{"formula": "NiCu2Sn4 (001) surface", "sg": "C2/m, No. 12", "case": "slab thickness = 10.3 Å", "xc": "TM", "density of states N(E) averaged over approximately EF ± 0.2 eV [states/eV per atom]": 0.402}
{"formula": "Mg2NiGa3 (010) surface", "sg": "Cmcm, No. 63", "case": "slab thickness = 12.7 Å", "xc": "DFT-r2SCAN", "electron work function [eV]": 3.97}
{"formula": "TaNbMoP3", "sg": "Amm2, No. 38", "case": "zirconium replacing niobium, on 1 of 5 sublattice sites", "xc": "PET-MAD-S 1.6 (machine-learned potential)", "substitutional energy [eV]": -0.55}
{"formula": "GaAlP2", "sg": "P21/m", "case": "(001) surface, 12.9 Å film", "xc": "DFT-PBEsol", "CBM depth below vacuum [eV]": 4.00}
{"formula": "U2N3 (uranium sesquinitride)", "sg": "P-3m1, No. 164", "case": "(0001) slab, slab thickness = 11.3 Å", "xc": "PET-OMat-S (machine-learned potential)", "E_surf [J m-2]": 1.07}
{"formula": "La2Ru2SnSi", "sg": "P4mm, No. 99", "xc": "DFT-HSE06", "calculated E_gap [eV]": 0.00}
{"formula": "NiCl2", "sg": "P63mc", "case": "sheet, 3 layers", "xc": "r²SCAN+rVV10", "magnetic moment [Bohr magnetons per atom]": 0.67}
{"formula": "Hf2TiMoN2", "sg": "Amm2", "case": "(010) surface, 14.9 Å film", "xc": "HISS", "remark": "doubtful: it includes the strain energy of another functional's geometry", "E_surf [J m-2]": 2.66}